Computed values

Calculations on Ca2AgAl7 (P-4m2) with r2SCAN meta-GGA yield a mean Bader basin volume (Ca) of 14.9 Å³, a mean Bader basin volume (Ag) of 27.5 Å³ and a mean Bader basin volume (Al) of 21.5 Å³.

With r2SCAN+rVV10, we obtain for RbLi(NH2)2 (Pnma) an electron mass (along b) of 0.46 m_e, an electron mass (along c) of 0.49 m_e and an electron mass (along a) of 0.52 m_e.